Calculated properties

According to rev-vdW-DF2, the band of the Si-O stretch of OH bonded to Si (mixed with the motion of the slab's own bonds; the higher in wavenumber of 2 such; 2 modes per cell) at the reacting site after the step O-H* + HfCl4 → O-HfCl3* + HCl on α-cristobalite SiO2(101) surface with 4.9 single silanol groups per nm² (A_cell = 1.6 nm²) (remark: such values missed their lab check in r2SCAN+rVV10; the product may have lower forms) has a harmonic freq. (intensity-weighted avg.) of 957 1/cm.